Relaxed structures from a DFT study of cyclo[CCHCH2CHCHCHCHCH] adsorbed on Rh(100)

They can include metastable forms and reference structures, such as a clean host or a free molecule. Learned potentials proposed many of the starting structures, and made any amorphous part.

A slab (C8H8Rh80), relaxed in rev-vdW-DF2 with the first 48 atoms held:
96
Lattice="10.7803 0 0 0 10.7803 0 0 0 25" pbc="T T F"
Rh 0 0 6
Rh 2.695 0 6
Rh 5.39 0 6
Rh 8.085 0 6
Rh 0 2.695 6
Rh 2.695 2.695 6
Rh 5.39 2.695 6
Rh 8.085 2.695 6
Rh 0 5.39 6
Rh 2.695 5.39 6
Rh 5.39 5.39 6
Rh 8.085 5.39 6
Rh 0 8.085 6
Rh 2.695 8.085 6
Rh 5.39 8.085 6
Rh 8.085 8.085 6
Rh 1.347 1.347 7.906
Rh 4.043 1.347 7.906
Rh 6.738 1.347 7.906
Rh 9.433 1.347 7.906
Rh 1.347 4.043 7.906
Rh 4.043 4.043 7.906
Rh 6.738 4.043 7.906
Rh 9.433 4.043 7.906
Rh 1.347 6.738 7.906
Rh 4.043 6.738 7.906
Rh 6.738 6.738 7.906
Rh 9.433 6.738 7.906
Rh 1.347 9.433 7.906
Rh 4.043 9.433 7.906
Rh 6.738 9.433 7.906
Rh 9.433 9.433 7.906
Rh 0 0 9.811
Rh 2.695 0 9.811
Rh 5.39 0 9.811
Rh 8.085 0 9.811
Rh 0 2.695 9.811
Rh 2.695 2.695 9.811
Rh 5.39 2.695 9.811
Rh 8.085 2.695 9.811
Rh 0 5.39 9.811
Rh 2.695 5.39 9.811
Rh 5.39 5.39 9.811
Rh 8.085 5.39 9.811
Rh 0 8.085 9.811
Rh 2.695 8.085 9.811
Rh 5.39 8.085 9.811
Rh 8.085 8.085 9.811
Rh 9.439 1.336 11.742
Rh 1.339 1.352 11.722
Rh 4.066 1.361 11.704
Rh 1.339 4.037 11.72
Rh 4.045 4.048 11.72
Rh 6.739 4.047 11.725
Rh 9.427 4.038 11.721
Rh 1.343 6.725 11.724
Rh 9.428 6.742 11.727
Rh 4.036 6.758 11.745
Rh 1.334 9.419 11.733
Rh 4.051 9.437 11.736
Rh 9.434 9.439 11.74
Rh 6.746 1.332 11.755
Rh 6.72 6.758 11.751
Rh 6.727 9.438 11.777
Rh 2.746 0.047 13.542
Rh 2.705 2.719 13.533
Rh 5.398 2.716 13.546
Rh 2.686 5.362 13.535
Rh 10.773 5.37 13.548
Rh 8.134 0.005 13.574
Rh 8.09 2.698 13.553
Rh 10.769 2.689 13.551
Rh 5.386 5.378 13.551
Rh 8.084 5.39 13.556
Rh 2.669 8.029 13.633
Rh 10.733 8.047 13.564
Rh 8.094 8.084 13.555
Rh 5.357 0.05 13.669
Rh 5.369 8.078 13.666
Rh 0.055 10.742 13.712
C 1.517 10.306 15.126
C 1.707 8.889 15.441
C 2.358 0.607 15.561
H 1.86 1.585 15.648
C 2.875 8.081 15.747
C 4.328 8.231 15.719
C 5.219 9.357 15.692
H 0.775 8.376 15.752
C 4.913 10.764 15.769
H 6.255 9.098 15.939
H 5.774 0.566 16.126
H 4.809 7.32 16.094
H 2.589 7.111 16.172
C 3.611 0.48 16.415
H 3.819 1.482 16.818
H 3.396 10.606 17.284

A slab (C8H8Rh80), relaxed in rev-vdW-DF2 with the first 48 atoms held:
96
Lattice="10.7803 0 0 0 10.7803 0 0 0 25" pbc="T T F"
Rh 0 0 6
Rh 2.695 0 6
Rh 5.39 0 6
Rh 8.085 0 6
Rh 0 2.695 6
Rh 2.695 2.695 6
Rh 5.39 2.695 6
Rh 8.085 2.695 6
Rh 0 5.39 6
Rh 2.695 5.39 6
Rh 5.39 5.39 6
Rh 8.085 5.39 6
Rh 0 8.085 6
Rh 2.695 8.085 6
Rh 5.39 8.085 6
Rh 8.085 8.085 6
Rh 1.347 1.347 7.906
Rh 4.043 1.347 7.906
Rh 6.738 1.347 7.906
Rh 9.433 1.347 7.906
Rh 1.347 4.043 7.906
Rh 4.043 4.043 7.906
Rh 6.738 4.043 7.906
Rh 9.433 4.043 7.906
Rh 1.347 6.738 7.906
Rh 4.043 6.738 7.906
Rh 6.738 6.738 7.906
Rh 9.433 6.738 7.906
Rh 1.347 9.433 7.906
Rh 4.043 9.433 7.906
Rh 6.738 9.433 7.906
Rh 9.433 9.433 7.906
Rh 0 0 9.811
Rh 2.695 0 9.811
Rh 5.39 0 9.811
Rh 8.085 0 9.811
Rh 0 2.695 9.811
Rh 2.695 2.695 9.811
Rh 5.39 2.695 9.811
Rh 8.085 2.695 9.811
Rh 0 5.39 9.811
Rh 2.695 5.39 9.811
Rh 5.39 5.39 9.811
Rh 8.085 5.39 9.811
Rh 0 8.085 9.811
Rh 2.695 8.085 9.811
Rh 5.39 8.085 9.811
Rh 8.085 8.085 9.811
Rh 9.439 1.337 11.741
Rh 1.339 1.351 11.722
Rh 4.065 1.359 11.704
Rh 1.339 4.036 11.719
Rh 4.045 4.047 11.719
Rh 6.739 4.047 11.725
Rh 9.427 4.038 11.721
Rh 1.342 6.724 11.724
Rh 9.428 6.742 11.727
Rh 4.035 6.757 11.745
Rh 1.335 9.418 11.733
Rh 4.05 9.436 11.737
Rh 9.434 9.439 11.74
Rh 6.746 1.333 11.755
Rh 6.72 6.757 11.752
Rh 6.727 9.438 11.776
Rh 2.746 0.046 13.545
Rh 2.705 2.717 13.532
Rh 5.398 2.713 13.546
Rh 2.685 5.359 13.534
Rh 10.772 5.369 13.548
Rh 8.133 0.005 13.574
Rh 8.089 2.698 13.553
Rh 10.769 2.689 13.551
Rh 5.386 5.376 13.55
Rh 8.083 5.39 13.556
Rh 2.668 8.025 13.633
Rh 10.731 8.046 13.567
Rh 8.093 8.084 13.555
Rh 5.355 0.044 13.664
Rh 5.371 8.077 13.668
Rh 0.053 10.745 13.71
C 1.509 10.297 15.124
C 1.677 8.877 15.432
C 2.361 0.586 15.567
H 1.874 1.568 15.663
C 2.83 8.052 15.748
C 4.284 8.184 15.724
H 0.735 8.374 15.735
C 5.194 9.292 15.693
C 4.91 10.707 15.76
H 6.223 9.018 15.952
H 5.781 0.492 16.121
H 4.751 7.261 16.085
H 2.529 7.084 16.166
C 3.619 0.441 16.413
H 3.843 1.441 16.813
H 3.399 10.573 17.286

A slab (C8H8Rh80), relaxed in rev-vdW-DF2 with the first 48 atoms held:
96
Lattice="10.7803 0 0 0 10.7803 0 0 0 25" pbc="T T F"
Rh 0 0 6
Rh 2.695 0 6
Rh 5.39 0 6
Rh 8.085 0 6
Rh 0 2.695 6
Rh 2.695 2.695 6
Rh 5.39 2.695 6
Rh 8.085 2.695 6
Rh 0 5.39 6
Rh 2.695 5.39 6
Rh 5.39 5.39 6
Rh 8.085 5.39 6
Rh 0 8.085 6
Rh 2.695 8.085 6
Rh 5.39 8.085 6
Rh 8.085 8.085 6
Rh 1.347 1.347 7.906
Rh 4.043 1.347 7.906
Rh 6.738 1.347 7.906
Rh 9.433 1.347 7.906
Rh 1.347 4.043 7.906
Rh 4.043 4.043 7.906
Rh 6.738 4.043 7.906
Rh 9.433 4.043 7.906
Rh 1.347 6.738 7.906
Rh 4.043 6.738 7.906
Rh 6.738 6.738 7.906
Rh 9.433 6.738 7.906
Rh 1.347 9.433 7.906
Rh 4.043 9.433 7.906
Rh 6.738 9.433 7.906
Rh 9.433 9.433 7.906
Rh 0 0 9.811
Rh 2.695 0 9.811
Rh 5.39 0 9.811
Rh 8.085 0 9.811
Rh 0 2.695 9.811
Rh 2.695 2.695 9.811
Rh 5.39 2.695 9.811
Rh 8.085 2.695 9.811
Rh 0 5.39 9.811
Rh 2.695 5.39 9.811
Rh 5.39 5.39 9.811
Rh 8.085 5.39 9.811
Rh 0 8.085 9.811
Rh 2.695 8.085 9.811
Rh 5.39 8.085 9.811
Rh 8.085 8.085 9.811
Rh 1.356 1.332 11.732
Rh 4.041 1.344 11.732
Rh 6.734 1.361 11.722
Rh 9.436 1.354 11.715
Rh 1.339 4.034 11.71
Rh 4.051 4.049 11.738
Rh 9.419 4.042 11.719
Rh 1.354 6.75 11.741
Rh 6.726 6.744 11.742
Rh 9.436 6.739 11.721
Rh 1.365 9.419 11.741
Rh 6.743 9.439 11.716
Rh 9.45 9.434 11.719
Rh 6.712 4.071 11.758
Rh 4.045 6.746 11.75
Rh 4.03 9.426 11.761
Rh 8.101 0.009 13.539
Rh 10.765 0.007 13.549
Rh 2.689 2.692 13.542
Rh 10.774 2.693 13.546
Rh 10.756 5.371 13.529
Rh 8.123 8.096 13.53
Rh 2.67 0.031 13.581
Rh 5.432 0.051 13.551
Rh 5.386 2.695 13.557
Rh 8.082 2.7 13.552
Rh 2.642 5.327 13.576
Rh 8.099 5.394 13.551
Rh 5.453 8.13 13.616
Rh 10.77 8.095 13.552
Rh 5.407 5.414 13.736
Rh 2.686 8.127 13.886
C 2.852 6.407 15.178
C 4.865 9.065 15.548
C 4.118 5.836 15.61
C 3.404 9.2 15.607
H 3.128 10.285 15.62
C 5.383 6.478 15.749
C 1.945 7.338 15.743
C 5.7 7.9 15.703
H 5.416 10.011 15.732
H 0.864 7.131 15.762
H 6.727 8.12 16.018
H 4.014 4.887 16.151
H 6.158 5.876 16.239
C 2.546 8.415 16.618
H 1.761 9.066 17.028
H 3.143 8.016 17.458

A slab (C8H8Rh80), relaxed in rev-vdW-DF2 with the first 48 atoms held:
96
Lattice="10.7803 0 0 0 10.7803 0 0 0 25" pbc="T T F"
Rh 0 0 6
Rh 2.695 0 6
Rh 5.39 0 6
Rh 8.085 0 6
Rh 0 2.695 6
Rh 2.695 2.695 6
Rh 5.39 2.695 6
Rh 8.085 2.695 6
Rh 0 5.39 6
Rh 2.695 5.39 6
Rh 5.39 5.39 6
Rh 8.085 5.39 6
Rh 0 8.085 6
Rh 2.695 8.085 6
Rh 5.39 8.085 6
Rh 8.085 8.085 6
Rh 1.347 1.347 7.906
Rh 4.043 1.347 7.906
Rh 6.738 1.347 7.906
Rh 9.433 1.347 7.906
Rh 1.347 4.043 7.906
Rh 4.043 4.043 7.906
Rh 6.738 4.043 7.906
Rh 9.433 4.043 7.906
Rh 1.347 6.738 7.906
Rh 4.043 6.738 7.906
Rh 6.738 6.738 7.906
Rh 9.433 6.738 7.906
Rh 1.347 9.433 7.906
Rh 4.043 9.433 7.906
Rh 6.738 9.433 7.906
Rh 9.433 9.433 7.906
Rh 0 0 9.811
Rh 2.695 0 9.811
Rh 5.39 0 9.811
Rh 8.085 0 9.811
Rh 0 2.695 9.811
Rh 2.695 2.695 9.811
Rh 5.39 2.695 9.811
Rh 8.085 2.695 9.811
Rh 0 5.39 9.811
Rh 2.695 5.39 9.811
Rh 5.39 5.39 9.811
Rh 8.085 5.39 9.811
Rh 0 8.085 9.811
Rh 2.695 8.085 9.811
Rh 5.39 8.085 9.811
Rh 8.085 8.085 9.811
Rh 1.36 1.332 11.721
Rh 4.047 1.347 11.726
Rh 6.745 1.341 11.733
Rh 9.435 1.339 11.721
Rh 1.344 4.048 11.729
Rh 4.029 4.035 11.74
Rh 6.729 4.045 11.718
Rh 9.434 4.055 11.736
Rh 1.338 6.73 11.743
Rh 4.037 6.733 11.722
Rh 6.739 6.745 11.722
Rh 9.441 6.743 11.742
Rh 1.339 9.427 11.738
Rh 4.05 9.432 11.72
Rh 6.753 9.447 11.741
Rh 9.438 9.452 11.768
Rh 5.381 2.696 13.541
Rh 5.379 5.399 13.549
Rh 8.053 5.441 13.539
Rh 2.698 8.078 13.548
Rh 5.394 8.088 13.55
Rh 2.739 10.747 13.533
Rh 0.033 2.672 13.611
Rh 2.725 2.709 13.588
Rh 8 2.749 13.63
Rh 2.687 5.406 13.557
Rh 0.007 8.058 13.568
Rh 8.082 8.094 13.556
Rh 5.396 10.778 13.555
Rh 8.129 0.052 13.672
Rh 10.749 5.338 13.69
Rh 0.063 10.767 13.678
C 9.391 3.138 15.018
C 1.04 2.36 15.455
H 2.177 2.386 15.486
C 10.173 4.272 15.506
C 0.673 0.927 15.635
C 8.543 2.166 15.638
C 10.195 0.236 15.736
C 8.82 0.732 15.651
H 1.524 0.298 15.938
H 9.651 5.07 16.067
H 8.101 0.138 16.234
H 10.272 10.011 16.165
C 0.535 3.576 16.279
H 7.796 2.526 16.36
H 1.38 4.264 16.44
H 0.168 3.255 17.275

A slab (C8H8Rh80), relaxed in rev-vdW-DF2 with the first 48 atoms held:
96
Lattice="10.7803 0 0 0 10.7803 0 0 0 25" pbc="T T F"
Rh 0 0 6
Rh 2.695 0 6
Rh 5.39 0 6
Rh 8.085 0 6
Rh 0 2.695 6
Rh 2.695 2.695 6
Rh 5.39 2.695 6
Rh 8.085 2.695 6
Rh 0 5.39 6
Rh 2.695 5.39 6
Rh 5.39 5.39 6
Rh 8.085 5.39 6
Rh 0 8.085 6
Rh 2.695 8.085 6
Rh 5.39 8.085 6
Rh 8.085 8.085 6
Rh 1.347 1.347 7.906
Rh 4.043 1.347 7.906
Rh 6.738 1.347 7.906
Rh 9.433 1.347 7.906
Rh 1.347 4.043 7.906
Rh 4.043 4.043 7.906
Rh 6.738 4.043 7.906
Rh 9.433 4.043 7.906
Rh 1.347 6.738 7.906
Rh 4.043 6.738 7.906
Rh 6.738 6.738 7.906
Rh 9.433 6.738 7.906
Rh 1.347 9.433 7.906
Rh 4.043 9.433 7.906
Rh 6.738 9.433 7.906
Rh 9.433 9.433 7.906
Rh 0 0 9.811
Rh 2.695 0 9.811
Rh 5.39 0 9.811
Rh 8.085 0 9.811
Rh 0 2.695 9.811
Rh 2.695 2.695 9.811
Rh 5.39 2.695 9.811
Rh 8.085 2.695 9.811
Rh 0 5.39 9.811
Rh 2.695 5.39 9.811
Rh 5.39 5.39 9.811
Rh 8.085 5.39 9.811
Rh 0 8.085 9.811
Rh 2.695 8.085 9.811
Rh 5.39 8.085 9.811
Rh 8.085 8.085 9.811
Rh 9.436 1.346 11.729
Rh 6.731 1.357 11.738
Rh 1.343 4.047 11.717
Rh 4.037 4.03 11.742
Rh 9.419 4.041 11.72
Rh 4.041 6.74 11.721
Rh 6.738 6.724 11.719
Rh 9.427 6.741 11.715
Rh 1.347 6.754 11.72
Rh 1.36 9.449 11.74
Rh 4.03 9.439 11.743
Rh 6.744 9.426 11.712
Rh 9.447 9.441 11.731
Rh 1.355 1.334 11.762
Rh 4.033 1.349 11.751
Rh 6.711 4.017 11.757
Rh 10.731 2.736 13.545
Rh 2.685 5.426 13.531
Rh 10.772 5.405 13.539
Rh 5.41 8.059 13.529
Rh 8.088 8.079 13.546
Rh 10.772 8.07 13.549
Rh 8.091 10.776 13.541
Rh 8.088 2.692 13.556
Rh 2.65 2.756 13.623
Rh 5.386 5.402 13.551
Rh 8.081 5.388 13.552
Rh 2.684 8.072 13.554
Rh 5.459 10.725 13.582
Rh 10.747 10.757 13.578
Rh 5.37 2.712 13.726
Rh 2.645 10.772 13.885
C 4.362 0.109 15.176
H 0.509 0.466 15.626
C 1.599 0.715 15.62
C 4.97 1.354 15.608
C 1.767 2.173 15.574
C 4.367 2.642 15.74
C 2.95 2.984 15.709
H 3.617 8.904 15.745
C 3.422 9.987 15.732
H 0.837 2.742 15.766
H 2.754 4.016 16.027
H 5.917 1.227 16.147
H 4.987 3.395 16.241
C 2.361 10.601 16.617
H 1.689 9.827 17.014
H 2.777 0.392 17.467
